{"formula": "amorphous (ZnO)₀.₇₇₃(Ga₂O₃)₀.₁₃₆(GeO₂)₀.₀₉₁", "xc": "DFT (r2SCAN)", "remark": "a learned potential made the glass", "static dielectric constant": 11.5}